manganese atom replacing aluminum at the Σ3 [11̄0](112) symmetric tilt grain boundary in RuAl of CsCl type, 0.87 nm² per solute atom; DFT-r2SCAN (remark: not checked against measurements; the host has moments that may be an artifact); E_seg at the most stable segregation site, relative to a substitutional site in bulk RuAl (negative if bound) -0.11 eV